DFT results

DFT-r2SCAN run on Ru6CoCuAl8 (P4/mmm, tetragonal), neutral Ru vacancy (site 4 of 4), 32-atom cell (remark: doubtful) finished: density of states within about 0.4 eV of the Fermi energy = 0.500 states/eV per atom
DFT-HSE06 run on Ta4Nb4CN3 (P3m1, trigonal) finished: density of states within about 0.4 eV of the Fermi energy = 0.327 states/eV per atom
rMS-RPBEl run on V3S4 (trivanadium tetrasulfide) (P6_3/m, hexagonal), vanadium-site Sn, 1 in 12 finished: density of states within about 0.4 eV of the Fermi energy = 0.482 states/eV per atom
DFT-PBEsol run on SnGe (R-3m), Al substituting for Sn (next to 4 Ge), 1 in 16 finished: density of states within about 0.4 eV of the Fermi energy = 0.129 states/eV per atom